DFT results

| compound | space group | case | method | average open-circuit voltage (OCV) for full sodium removal at the PBEsol+U+V level [V] |
|---|---|---|---|---|
| NaV(SO<sub>4</sub>)F<sub>2</sub> | P2<sub>1</sub>/m, No. 11 | element: Na | PBEsol+U+V (each end's U and V by linear response) | 5.08 |
| Na<sub>2</sub>V<sub>2</sub>(PO<sub>4</sub>)(SO<sub>4</sub>)F<sub>3</sub> | F222, No. 22 | element: Na | PBEsol+U+V (each end's U and V by linear response) | 4.34 |